compound, space group, system, method, remark, result
SnNiPtSc, F-43m, "(110) surface plane, 9.0 Å thick film", PBEsol, -, surface energy 1.26 J/m²
Mo3ZrS5Te3, P3m1, "point defect Te_S^× (site 2 of 5), 36-atom simulation cell", r2SCAN+D3(BJ), -, mean outward shift of the defect site's first shell of neighbours 0.126 Å; largest shift of a host atom 0.146 Å
VCrFe2, F-43m, "(110) surface, 4.0 Å film", AM05, -, work function 4.42 eV
CdSbO2F, P21/m, -, PBEsol+D3(BJ), doubtful, mean electron mass 0.85 electron masses